{"formula": "(2×1)-reconstructed Si0.5Ge0.5(100) surface with every dimer atom capped by a single Cl", "case": "one impact of a neutral 25 eV Kr atom, θi = 0°, b = 0.53 Å from Cl at +2.0 Å and 1.22 Å from Ge at 0 Å relative to the top, T_slab = 0 K", "xc": "PBEsol molecular dynamics", "remark": "not checked against measurements; one trajectory, not a mean", "greatest depth of the Kr (below the host's highest atom, negative above it) [Å]": -1.70, "greatest recoil energy of any of the slab's atoms [eV]": 14.08}